Compound	Symmetry	Case	Method	Remark	Result
Mg5ZnGa2	No. 194	In_Zn, 1 in 6	N12	doubtful	density of states within about 0.4 eV of the Fermi energy 0.293 states/eV per atom
La8P3NTe4	No. 166	-	HSE06 hybrid DFT	-	density of states within about 0.4 eV of the Fermi energy 0.323 states/eV per atom
Hf3Zr3VBi2	No. 157	-	mBEEF	-	density of states within about 0.4 eV of the Fermi energy 0.809 states/eV per atom
TaB2	No. 164	Ni_Ta, 1 in 18	r2SCAN+rVV10	-	density of states within about 0.4 eV of the Fermi energy 0.260 states/eV per atom
HfRh6Ge3P	No. 187	Sn_Ge, 1 in 9	optB88-vdW	-	density of states within about 0.4 eV of the Fermi energy 0.467 states/eV per atom
Sc2C	No. 164	Pt_Sc, 1 in 18	r2SCAN meta-GGA	-	density of states within about 0.4 eV of the Fermi energy 0.600 states/eV per atom
Sc10Sb3Te3	No. 189	I_Te, 1 in 6	HSE06 hybrid DFT	-	density of states within about 0.4 eV of the Fermi energy 0.582 states/eV per atom
Ag3In	No. 194	Sn_In, 1 in 6	rev-vdW-DF2	-	density of states within about 0.4 eV of the Fermi energy 0.316 states/eV per atom
Pd2AgSe4	I41/amd	Cu substituting for Ag, 1 in 4	HSE06 hybrid DFT	-	density of states within about 0.4 eV of the Fermi energy 0.409 states/eV per atom
MoVSe2Te2	P3m1	Ta substituting for V, 1 in 4	rVV10	-	density of states within about 0.4 eV of the Fermi energy 0.285 states/eV per atom; spin polarisation in the vicinity of the Fermi level -22.55 %; net spin magnetization integrated over the cell 3.461 Bohr magnetons; largest local spin magnetic moment μ_spin 1.014 Bohr magnetons
SrRh6SiAs3	P-6m2	-	r2SCAN meta-GGA	-	density of states within about 0.4 eV of the Fermi energy 0.431 states/eV per atom
Ba3CoTa2O9	P-3m1	Sn substituting for Ta, 1 in 4	DFT (PBEsol)	doubtful: two programs disagree under PBEsol	density of states within about 0.4 eV of the Fermi energy 0.266 states/eV per atom; spin polarisation in the vicinity of the Fermi level -90.36 %; net spin magnetization integrated over the cell 7 Bohr magnetons
rock-salt NbC	-	Pb_Nb, 1 in 16	r2SCAN meta-GGA	-	density of states within about 0.4 eV of the Fermi energy 0.354 states/eV per atom
Ni4AuAl3	P4/mmm	Zn substituting for Al (site 1 of 3), 1 in 12	HSE06 hybrid DFT	-	density of states within about 0.4 eV of the Fermi energy 0.362 states/eV per atom
Cu3Sn	No. 194	Pt_Cu, 8.33% Pt	DFT (PBEsol)	-	density of states within about 0.4 eV of the Fermi energy 0.312 states/eV per atom
YRhBi2	No. 129	Va_Y^{0}, 32-atom cell	BEEF-vdW	-	density of states within about 0.4 eV of the Fermi energy 0.668 states/eV per atom
Ti6PtSn	No. 200	-	rev-vdW-DF2	-	density of states within about 0.4 eV of the Fermi energy 1.210 states/eV per atom
Hf6TiMoC6N2	Imm2	-	DFT (PBEsol)	-	density of states within about 0.4 eV of the Fermi energy 0.297 states/eV per atom; alloy formation enthalpy from the Amm2 parent compounds Hf3MoC3N and Hf3TiC3N -0.687 meV atom⁻¹
Zr2InN	No. 194	-	rMS-RPBEl	-	density of states within about 0.4 eV of the Fermi energy 0.401 states/eV per atom
TiNi7	No. 187	Va_Ni^{0} (site 1 of 3), 24-atom cell	r2SCAN meta-GGA	-	density of states within about 0.4 eV of the Fermi energy 1.033 states/eV per atom; spin polarisation in the vicinity of the Fermi level -57.37 %; net spin magnetization integrated over the cell 6.318 Bohr magnetons; largest local spin magnetic moment μ_spin 0.719 Bohr magnetons
BaZn2AlGe	No. 107	-	HSE06 hybrid DFT	-	density of states within about 0.4 eV of the Fermi energy 0.271 states/eV per atom
Pt3Ni5	No. 65	Va_Pt^{0} (next to 10 Ni and 2 Pt), 32-atom cell	r2SCAN+rVV10	-	density of states within about 0.4 eV of the Fermi energy 0.996 states/eV per atom; spin polarisation in the vicinity of the Fermi level -62.59 %; net spin magnetization integrated over the cell 21.54 Bohr magnetons; largest local spin magnetic moment μ_spin 0.985 Bohr magnetons
Zr4CoAg	P4/mmm	neutral Ag vacancy, 24-atom cell	r2SCAN+rVV10	-	density of states within about 0.4 eV of the Fermi energy 0.696 states/eV per atom; spin polarisation in the vicinity of the Fermi level -3.21 %; net spin magnetization integrated over the cell 4.413 Bohr magnetons; largest local spin magnetic moment μ_spin 1.519 Bohr magnetons
Ti2NbRuAl4	No. 47	-	r2SCAN+SOC	-	density of states within about 0.4 eV of the Fermi energy 0.605 states/eV per atom